Calculated properties

crystal & case & theory & mean hafnium-oxygen bond length to the surface before the kick [Å] & pre-recoil Br–Hf bond distance between the kicked species and the surface [Å] & intragroup Hf-Br bond length before the kick [Å] & Σq_Bader of the group before the kick [e] & atoms-in-molecules (AIM) charge on the kicked Hf before the impulse [e] & average Bader charge on the bonded Hf neighbours prior to recoil [e] \\
\hline
($\bar{1}$11) surface of monoclinic HfO$_{2}$, originally clean, then Br-substituted (O replaced by 2 Br, 0.8 per nm²) & recoil ejection of HfBr from the surface, outward-normal kick to the whole HfBr group incl. shared ligands, 6 Hf-O and 1 Br-Hf bonds to the surface, Hf 2.67 Å below the highest atom, 1.31 nm² cell, 0 K & r2SCAN meta-GGA & 2.12 & 2.71 & 2.85 & 1.92 & 2.58 & 2.58 \\